Calculated properties

a-SiO2 (4.1 OH/nm²), reaction O-H* + MoOCl4 → O-MoOCl3* + HCl at a full inhibitor layer of (dimethylamino)trimethylsilane (bound by SiMe3(NMe2) + H* → SiC3H9* + C2H7N; 2.8 per nm²), less one molecule per cell,, 1.45 nm² cell, gas at 10 Pa by transition-state theory on r²SCAN+rVV10 (remark: not checked against measurements; one patch of a glass that a learned potential made; the slab has a lower form; with estimated vibrations) -> Arrhenius activation energy of the reaction from the adsorbed state at 400 °C 0.81 eV, log10 of the pre-exponential factor for the reaction from the adsorbed state in s⁻¹ at 400 °C 12.4, decadic logarithm of the rate coefficient in s⁻¹ for reaction out of the adsorbed state at 400 °C 6.3, log10 kr (reverse reaction, kr in s⁻¹) at 400 °C 9.3, log10 of the reaction probability at 400 °C -6.6